Computed values

- monoclinic P21/c phase of HfO2 with 12.5% of its cations replaced by Ce plane by plane in adjacent cation planes normal to a of the polar phase, fully relaxed Hf28Ce4O64 supercell: r²SCAN+rVV10 mean Born dynamical charge of Ce 5.46 e, mean Born dynamical charge of Hf 5.20 e, mean Born dynamical charge of O -2.62 e
- tetragonal P42/nmc Hf0.5Zr0.5O2 with Ce substituting 6.25% of the cations, Hf15Zr15Ce2O64 SQS supercell, one configuration, matched to the polar phase's (111) plane at -2% biaxial strain, own lowest-energy orientation: r²SCAN+rVV10 (remark: the tetragonal cell is distorted, and is tetragonal only on average) mean Born dynamical charge of Ce 5.41 e, mean Born dynamical charge of Hf 5.16 e, mean Born dynamical charge of Zr 5.27 e, mean Born dynamical charge of O -2.61 e